reaction SiC* → C* + Si* on Si-terminated TaSi2(10-12) | harmonic transition-state theory on r2SCAN+rVV10//rev-vdW-DF2 (remark: the same calculation in rev-vdW-DF2 missed its lab check on barriers; the saddle has no imaginary mode on a rigid slab; the surface itself rearranges) | log10 of the forward rate constant in s⁻¹ at 200 °C: -1.6 | log10 of the forward rate constant in s⁻¹ at 300 °C: 1.0 | log10 of the forward rate constant in s⁻¹ at 400 °C: 2.8
reaction Ru(C2H5)Cp(CO)2* + O* → Ru(C2H4)Cp(CO)2* + OH* on Ru(0001) | harmonic transition-state theory on rev-vdW-DF2 (remark: this method missed its lab check on barriers) | log10 of the forward rate constant in site⁻¹ s⁻¹ at 200 °C and unit coverages: -3.4 | log10 of the forward rate constant in site⁻¹ s⁻¹ at 300 °C and unit coverages: -0.6 | log10 of the forward rate constant in site⁻¹ s⁻¹ at 400 °C and unit coverages: 1.3 | log10 of the backward rate constant in site⁻¹ s⁻¹ at 300 °C and unit coverages: -8.9
the reaction SiH2I* → SiH2* + I* on Si-terminated NiSi2(111) | harmonic transition-state theory on optB88-vdW//rev-vdW-DF2 (remark: the same calculation in rev-vdW-DF2 missed its lab check on barriers; no saddle, as the path falls straight to the products) | log10 of the forward rate constant in s⁻¹ at 200 °C: 7.2 | log10 of the forward rate constant in s⁻¹ at 300 °C: 8.1 | log10 of the forward rate constant in s⁻¹ at 400 °C: 8.7 | log10 of the backward rate constant in site⁻¹ s⁻¹ at 300 °C and unit coverages: 7.5
Al(N(CH3)2)3* + IrCl(CO)3* → Al(N(CH3)2)3Cl* + Ir(CO)3* on the Al/Ir-terminated IrAl(110) surface | harmonic transition-state theory on r2SCAN+rVV10//rev-vdW-DF2 (remark: the same calculation in rev-vdW-DF2 missed its lab check on barriers; a much lower path may exist) | log10 of the forward rate constant in site⁻¹ s⁻¹ at 200 °C and unit coverages: -1.9 | log10 of the forward rate constant in site⁻¹ s⁻¹ at 300 °C and unit coverages: 0.4 | log10 of the forward rate constant in site⁻¹ s⁻¹ at 400 °C and unit coverages: 2.0 | log10 of the backward rate constant in site⁻¹ s⁻¹ at 300 °C and unit coverages: -2.8
the reaction SiCl3OH* → SiCl3* + OH* on Si-terminated hexagonal MoSi2(10-11) | harmonic transition-state theory on RPBE//rev-vdW-DF2 (remark: the reactant is unbound in this method, so this means little) | log10 of the forward rate constant in s⁻¹ at 200 °C: 1.6 | log10 of the forward rate constant in s⁻¹ at 300 °C: 3.3 | log10 of the forward rate constant in s⁻¹ at 400 °C: 4.5
HCHO* → CH2* + O* on Rh(211) | harmonic transition-state theory on optB88-vdW//rev-vdW-DF2 (remark: the same calculation in rev-vdW-DF2 missed its lab check on barriers) | log10 of the forward rate constant in s⁻¹ at 200 °C: 2.5 | log10 of the forward rate constant in s⁻¹ at 300 °C: 4.3 | log10 of the forward rate constant in s⁻¹ at 400 °C: 5.5 | log10 of the backward rate constant in site⁻¹ s⁻¹ at 300 °C and unit coverages: 1.4 | log10 of the fraction of gas-phase collisions with the surface that lead to reaction at 300 °C: -0.4
reaction Zr(N(CH3)2)3* → Zr(N(CH3)2)2* + N(CH3)2* on Si-terminated ZrSi2(021) (axes c < a < b) | harmonic transition-state theory on rev-vdW-DF2 (remark: this method missed its lab check on barriers) | log10 of the forward rate constant in s⁻¹ at 200 °C: 10.7 | log10 of the forward rate constant in s⁻¹ at 300 °C: 11.1 | log10 of the forward rate constant in s⁻¹ at 400 °C: 11.3 | log10 of the backward rate constant in site⁻¹ s⁻¹ at 300 °C and unit coverages: 4.2
reaction cyclo[CH2CH2CH2CH2CH]* → cyclo[CH2CH2CH2CHCH]* + H* on Al-terminated Al3Ti(110) | harmonic transition-state theory on RPBE//rev-vdW-DF2 | log10 of the forward rate constant in s⁻¹ at 200 °C: 1.3 | log10 of the forward rate constant in s⁻¹ at 300 °C: 3.3 | log10 of the forward rate constant in s⁻¹ at 400 °C: 4.8 | log10 of the backward rate constant in site⁻¹ s⁻¹ at 300 °C and unit coverages: 5.0
NO(a) → N(a) + O(a) dissociation step on the Al-terminated RuAl(100) facet | harmonic transition-state theory on rev-vdW-DF2 (remark: this method missed its lab check on barriers) | log10 of the forward rate constant in s⁻¹ at 200 °C: 12.9 | log10 of the forward rate constant in s⁻¹ at 300 °C: 12.9 | log10 of the forward rate constant in s⁻¹ at 400 °C: 12.9 | log10 of the backward rate constant in site⁻¹ s⁻¹ at 300 °C and unit coverages: -3.4
elementary step CH3CH(CH2)NCHCNC(CH2)CH3* → CH3C(CH2)NCCHN* + CH3CHCH2* on Ni-terminated δ-phase Ni2Si(100) (b < a < c setting) | harmonic transition-state theory on rev-vdW-DF2 (remark: this method missed its lab check on barriers) | log10 of the forward rate constant in s⁻¹ at 200 °C: 2.1 | log10 of the forward rate constant in s⁻¹ at 300 °C: 4.3 | log10 of the forward rate constant in s⁻¹ at 400 °C: 5.8 | log10 of the backward rate constant in site⁻¹ s⁻¹ at 300 °C and unit coverages: -0.9
surface reaction between WBr5* and BH2* giving WBr4* and BH2Br* on tungsten (110) | harmonic transition-state theory on r2SCAN+rVV10//rev-vdW-DF2 (remark: the same calculation in rev-vdW-DF2 missed its lab check on barriers; only an estimate, as no saddle converged) | log10 of the forward rate constant in site⁻¹ s⁻¹ at 200 °C and unit coverages: 10.1 | log10 of the forward rate constant in site⁻¹ s⁻¹ at 300 °C and unit coverages: 10.7 | log10 of the forward rate constant in site⁻¹ s⁻¹ at 400 °C and unit coverages: 11.2 | log10 of the backward rate constant in site⁻¹ s⁻¹ at 300 °C and unit coverages: 10.3
reaction Al(iPr-amd)I* → AlI* + iPr-amd* on Al-terminated θ-CuAl2(001), iPr-amd: N,N'-diisopropylacetamidinate | harmonic transition-state theory on RPBE//rev-vdW-DF2 | log10 of the forward rate constant in s⁻¹ at 200 °C: 10.3 | log10 of the forward rate constant in s⁻¹ at 300 °C: 10.9 | log10 of the forward rate constant in s⁻¹ at 400 °C: 11.3 | log10 of the backward rate constant in site⁻¹ s⁻¹ at 300 °C and unit coverages: 6.0
Mo(CH2CHCHCH2)3* → Mo(CH2CHCHCH2)2(CH2CHCHCH)* + H* on Mo(110) | harmonic transition-state theory on optB88-vdW//rev-vdW-DF2 (remark: the same calculation in rev-vdW-DF2 missed its lab check on barriers; the barrier may be far too high, as the path may not begin at the reactant's lowest pose) | log10 of the forward rate constant in s⁻¹ at 200 °C: -26.7 | log10 of the forward rate constant in s⁻¹ at 300 °C: -19.8 | log10 of the forward rate constant in s⁻¹ at 400 °C: -14.9 | log10 of the backward rate constant in site⁻¹ s⁻¹ at 300 °C and unit coverages: -30.2 | log10 of the fraction of gas-phase collisions with the surface that lead to reaction at 300 °C: 0.0
surface reaction Ir(CH2CHCH)(CO)3(a) → Ir(CO)3(a) + CH2CHCH(a) over Si-terminated IrSi(011) (axes b < a < c) | harmonic transition-state theory on rev-vdW-DF2 (remark: this method missed its lab check on barriers; a lower path, on which other bonds change too, may exist) | log10 of the forward rate constant in s⁻¹ at 200 °C: 4.0 | log10 of the forward rate constant in s⁻¹ at 300 °C: 5.3 | log10 of the forward rate constant in s⁻¹ at 400 °C: 6.3 | log10 of the backward rate constant in site⁻¹ s⁻¹ at 300 °C and unit coverages: -4.6
splitting of surface-bound Ta(CH3O)3N into surface-bound Ta(CH3O)2N and CH3O on the nitrogen-terminated (10-11) face of the epsilon phase of TaN | harmonic transition-state theory on RPBE//rev-vdW-DF2 | log10 of the forward rate constant in s⁻¹ at 200 °C: 6.5 | log10 of the forward rate constant in s⁻¹ at 300 °C: 7.4 | log10 of the forward rate constant in s⁻¹ at 400 °C: 8.1 | log10 of the backward rate constant in site⁻¹ s⁻¹ at 300 °C and unit coverages: 2.1
the reaction IrCl* → Ir* + Cl* on Ir(111) precovered with 9.7 O per nm², 1.03 nm² cell | harmonic transition-state theory on RPBE//rev-vdW-DF2 (remark: the layer rearranges into a higher form than its reference, and a lower one may exist; the barrier may be too high, as the path starts above the reactants' lowest state; the saddle has no imaginary mode on a rigid slab; the search may have missed a lower arrangement of the layer) | log10 of the forward rate constant in s⁻¹ at 200 °C: -15.5 | log10 of the forward rate constant in s⁻¹ at 300 °C: -10.7 | log10 of the forward rate constant in s⁻¹ at 400 °C: -7.2 | log10 of the backward rate constant in site⁻¹ s⁻¹ at 300 °C and unit coverages: -2.7
surface reaction Al(CH3CH(CH2)CH3)2F(ads) → Al(CH3CH(CH2)CH3)2(ads) + F(ads) on Al3Ta(110) with Al termination | harmonic transition-state theory on optB88-vdW//rev-vdW-DF2 (remark: the same calculation in rev-vdW-DF2 missed its lab check on barriers) | log10 of the forward rate constant in s⁻¹ at 200 °C: 7.0 | log10 of the forward rate constant in s⁻¹ at 300 °C: 8.3 | log10 of the forward rate constant in s⁻¹ at 400 °C: 9.1 | log10 of the backward rate constant in site⁻¹ s⁻¹ at 300 °C and unit coverages: 13.1 | log10 of the fraction of gas-phase collisions with the surface that lead to reaction at 300 °C: 0.0
Mo(NH2)F2(ad) → Mo(HF)(NH)F(ad) step on the Mo/N termination of β-Mo2N(001) | harmonic transition-state theory on rev-vdW-DF2 (remark: this method missed its lab check on barriers) | log10 of the forward rate constant in s⁻¹ at 200 °C: -2.0 | log10 of the forward rate constant in s⁻¹ at 300 °C: 0.7 | log10 of the forward rate constant in s⁻¹ at 400 °C: 2.6 | log10 of the reverse rate coefficient in s⁻¹ at 300 °C: 10.8
bond-breaking step that turns adsorbed CH2NH into adsorbed CHNH plus hydrogen adatom on Ni/Si-terminated NiSi(111) | harmonic transition-state theory on optB88-vdW//rev-vdW-DF2 (remark: the same calculation in rev-vdW-DF2 missed its lab check on barriers) | log10 of the forward rate constant in s⁻¹ at 200 °C: 5.7 | log10 of the forward rate constant in s⁻¹ at 300 °C: 7.0 | log10 of the forward rate constant in s⁻¹ at 400 °C: 8.0 | log10 of the backward rate constant in site⁻¹ s⁻¹ at 300 °C and unit coverages: 7.1 | log10 of the fraction of gas-phase collisions with the surface that lead to reaction at 300 °C: 0.0
the reaction Rh(CH2CHCH2)3* → Rh(CH2CHCH2)2* + CH2CHCH2* on Al/Rh-terminated RhAl(110) | harmonic transition-state theory on RPBE//rev-vdW-DF2 (remark: only an estimate, as no saddle converged; the reactant is unbound in this method, so this means little) | log10 of the forward rate constant in s⁻¹ at 200 °C: 4.4 | log10 of the forward rate constant in s⁻¹ at 300 °C: 5.9 | log10 of the forward rate constant in s⁻¹ at 400 °C: 7.0
fragmentation of adsorbed W(OH)Cl4 into WCl4 and OH adspecies on Si-terminated t-WSi2(112) | harmonic transition-state theory on rev-vdW-DF2 (remark: this method missed its lab check on barriers; the surface itself rearranges; a reactant or product has no intact minimum) | log10 of the forward rate constant in s⁻¹ at 200 °C: 10.2 | log10 of the forward rate constant in s⁻¹ at 300 °C: 10.8 | log10 of the forward rate constant in s⁻¹ at 400 °C: 11.2
*CH3C(CH3)N + *O → *CH3C(CH2)N + *OH on Ni(111) | harmonic transition-state theory on r2SCAN+rVV10//rev-vdW-DF2 (remark: the same calculation in rev-vdW-DF2 missed its lab check on barriers) | log10 of the forward rate constant in site⁻¹ s⁻¹ at 200 °C and unit coverages: 3.7 | log10 of the forward rate constant in site⁻¹ s⁻¹ at 300 °C and unit coverages: 5.3 | log10 of the forward rate constant in site⁻¹ s⁻¹ at 400 °C and unit coverages: 6.4 | log10 of the backward rate constant in site⁻¹ s⁻¹ at 300 °C and unit coverages: 7.1
reaction of Ti(N(CH3)2)(NH2)* with H* to form Ti(NH2)* and HN(CH3)2* on N/Ti-terminated TiN(100) | harmonic transition-state theory on rev-vdW-DF2 (remark: this method missed its lab check on barriers; the saddle is only one stage's, and another may be higher; DFT didn't follow the whole path) | log10 of the forward rate constant in site⁻¹ s⁻¹ at 200 °C and unit coverages: -5.6 | log10 of the forward rate constant in site⁻¹ s⁻¹ at 300 °C and unit coverages: -2.2 | log10 of the forward rate constant in site⁻¹ s⁻¹ at 400 °C and unit coverages: 0.1 | log10 of the backward rate constant in site⁻¹ s⁻¹ at 300 °C and unit coverages: 8.6
CHCOH* → CCOH* + H* on Cu(111) | harmonic transition-state theory on rev-vdW-DF2 (remark: this method missed its lab check on barriers) | log10 of the forward rate constant in s⁻¹ at 200 °C: -3.9 | log10 of the forward rate constant in s⁻¹ at 300 °C: -0.8 | log10 of the forward rate constant in s⁻¹ at 400 °C: 1.3 | log10 of the backward rate constant in site⁻¹ s⁻¹ at 300 °C and unit coverages: 5.1 | log10 of the fraction of gas-phase collisions with the surface that lead to reaction at 300 °C: -2.0